Q: What does r2SCAN give for the (210) surface of antiperovskite Ca3GeN (CaGe-terminated, with Ca2N beneath)?
A: The work function is 3.08 eV.

Task: estimate the HSE06 result for a complex of niobium substituting for tin and a missing oxygen atom (NbSn–VO) in rutile tin dioxide in P42/mnm.
Answer: metastable transition level above valence band (+3/+2) 2.30 eV, metastable transition level below conduction band (+3/+2) 0.54 eV, metastable transition level above valence band (+2/+1) 2.24 eV and metastable transition level below conduction band (+2/+1) 0.60 eV

Q: What does r2SCAN give for the (100) surface of CuGaSiSe4 in I-4 (terminated by a half-occupied layer of Se, with CuGaSi beneath)?
A: The filled surface states above valence top is 0.44 eV and the tensile surface stress averaged over directions is -0.1 N/m.

Q: What does r2SCAN give for the (211) surface of ThRu4P12 in Im-3 (P-terminated, with ThRu (out of ThRu2) and P beneath and, on the other side, terminated by Ru (out of ThRu2), with P beneath)?
A: The mean surface energy is 1.82 J/m² and the mean tensile surface stress averaged over directions is 0.2 N/m.

Q: What does r2SCAN with HSE06 band edges give for cobalt substituting for zirconium (CoZr) in polar orthorhombic zirconia (at the allowed chemical potentials that minimize its formation energy)?
A: The formation energy with Fermi level in mid gap is 0.94 eV.

Task: estimate the r2SCAN with HSE06 band edges result for magnesium substituting for yttrium (MgY) in Y3ScO6 in R-3 (at the allowed chemical potentials that minimize its formation energy) (remark: further charges may be stable).
Answer: formation energy with Fermi level in mid gap 0.47 eV

Task: estimate the r2SCAN+rVV10 result for AgCu3In4Te8 in P1.
Answer: formation energy -0.33 eV per atom

Q: What does HSE06 give for a complex of a substitutional gallium impurity and a nickel interstitial defect (Ga_Si–Ni_i) in diamond cubic silicon?
A: The binding energy (positive if they attract) (Ga_Si(-1) + Ni_i(0) + h⁺ → Ga_Si–Ni_i(0)) is 0.68 eV and the binding energy (positive if they attract) (Ga_Si(-1) + Ni_i(0) → Ga_Si–Ni_i(-1)) is 0.05 eV.

Task: estimate the r2SCAN result for the (100) surface of CaCu4In in F-43m (Ca-terminated, with 2 Cu beneath and, on the other side, terminated by 2 Cu, with In beneath).
Answer: mean surface energy 1.25 J/m² and mean tensile surface stress averaged over directions 1.7 N/m

Q: What does HSE06 give for the (021) surface of KVP2S7 in C2 (ending in S over S and P, from the bulk band edges)?
A: The ionization energy is 6.37 eV.

Q: What does r2SCAN give for a dilute Co solute in Nb3Al2C in P4132 (remark: it replaces Al)?
A: The heat of solution at saturation is 0.83 eV, the change of volume is -3.1 Å³ per solute atom and the solute moment is 1.3 μB.

Q: What does r2SCAN give for the (111) surface of C15 HfZn2 (terminated by 3 Zn, with Hf beneath and, on the other side, Hf-terminated, with Zn beneath)?
A: The mean surface energy is 1.75 J/m² and the mean tensile surface stress averaged over directions is 1.7 N/m.

Q: What does r2SCAN give for the (101) surface of BaCu6As2 in P4/mmm (Cu-terminated, with Cu and Cu beneath)?
A: The work function is 4.30 eV.

Q: What does r2SCAN give for the (112) surface of BiOSe in I4/mmm (Bi-terminated, with Se beneath)?
A: The tensile surface stress averaged over directions is -0.9 N/m.

Q: What does r2SCAN+rVV10 give for germanium monosulfide (GeS) in Imm2?
A: The theoretical layer band gap is 1.98 eV.

Q: What does r2SCAN with HSE06 band edges give for Ti vacancy in Ti2O(PO4)2 in P-1 (site 2i at 0.14 0.38 0.31)?
A: The unpaired electrons (charge -4) is 0.00.

Q: What does r2SCAN give for a randomly mixed alloy of Y0.75Zr0.25B2 in P6/mmm?
A: The formation energy is -0.72 eV per atom.

Task: estimate the r2SCAN result for the (110) surface of PdH in Fm-3m (ending in PdH over PdH).
Answer: outer atoms move out from slab middle (Pd) -0.10 Å and outer atoms move out from slab middle (H) -0.24 Å

Task: estimate the r2SCAN result for the (1-23) surface of Ge3Si13 in P1 (Ge2Si6-terminated, with GeSi7 beneath).
Answer: work function 4.84 eV

Task: estimate the r2SCAN with HSE06 band edges result for a hydrogen interstitial defect (H_i) in orthorhombic distrontium silicide (at the allowed chemical potentials that minimize its formation energy).
Answer: formation energy with Fermi level in mid gap 0.67 eV

Q: What does r2SCAN+rVV10 give for a neutral Sn vacancy in HfSnS3 in Pnma (Sn-rich)?
A: The change of net moment is 0.0 μB.

Task: estimate the r2SCAN with HSE06 band edges result for chlorine substituting for oxygen (ClO) in BaIn2O4 in P21/c (reduced coordinates (0.09, 0.69, 0.45), position 4e).
Answer: transition level above valence band (+1/0) 2.70 eV and transition level below conduction band (+1/0) 0.01 eV

Task: estimate the r2SCAN result for the (001) surface of zirconium monosulfide (ZrS) in I41md (Zr-terminated, with S beneath, from the bulk band edges).
Answer: ionization energy 4.44 eV

Q: What does HSE06 give for the (0001) surface of YIn(BO3)2 in R-3 (terminated by a half-occupied layer of In, with BO3 beneath, from the bulk band edges)?
A: The ionization energy is 7.37 eV.